First-principles data

Formula	Symmetry	Theory	Result
BaPd3P2	C2/m	r²SCAN	reflectance at a wavelength of 450 nm 35 %; reflectance at a wavelength of 550 nm 47 %; reflectance at a wavelength of 633 nm 54 %; reflectance at a wavelength of 650 nm 54 %
rhombohedral magnesium hexafluorotitanate	R3̄, no. 148	HSE	calculated smallest direct gap 7.04 eV; calculated band gap with SOC 7.02 eV
tetragonal Mn-Ni-Ir compound MnNi₆Ir	P4/mmm, no. 123	r²SCAN	average Bader charge of Mn 0.69 e; average Bader charge of Ni -0.03 e; average Bader charge of Ir -0.54 e
Sr3Ag4Al2	C2/m	r²SCAN	single-crystal elastic constant C46 -4.8 GPa